Computed values

| formula | space group | method | result |
|---|---|---|---|
| La3PdSi3 | C2/m | DFT (r2SCAN) | elastic constant (C44) 48.8 GPa; elastic constant (C55) 38.3 GPa; elastic constant (C66) 36.1 GPa; elastic constant (C15) 5.4 GPa; elastic constant (C25) 4.7 GPa; elastic constant (C35) 12.1 GPa |
| monoclinic Cu₂Ag₃Zn₇ | P2/m | DFT (r2SCAN) | width of hyperbolic range 0.00 eV; mean interband ε2 from 800 to 2500 nm 44 |
| cubic MoMnSb | F4̄3m | DFT (r2SCAN) | sizes of spin moments (with spin-orbit coupling, Mo) 0.18 μB; sizes of spin moments (with spin-orbit coupling, Mn) 0.87 μB |
| tetragonal HgBiSb | I4mm | r2SCAN+rVV10 | reflectance (450 nm) 79 %; reflectance (550 nm) 80 %; reflectance (633 nm) 78 %; reflectance (650 nm) 79 % |
| orthorhombic Rb₃Rh₂O₄ | Cmcm | DFT (r2SCAN) | energy of formation -1.2 eV per atom |
| V12Si3P | Pmmm | DFT (r2SCAN) | energy of formation -0.6 eV per atom |
| monoclinic Cs₃LaY₂S₆ | C2/m | r2SCAN+rVV10 | electrons per atom (filled shells, S 3p) 5.0; band centre from the valence band top (filled shells, S 3p) -1.18 eV |
| monoclinic Sr₂Pd₃Zn₂ | C2/m | DFT (r2SCAN) | width of hyperbolic range 0.00 eV; mean interband ε2 from 800 to 2500 nm 27 |